Calculated properties

With LDA, we obtain for InGa2AlSe4 in P3m1 a hole mass (harmonic mean over directions) of 0.225 m_e.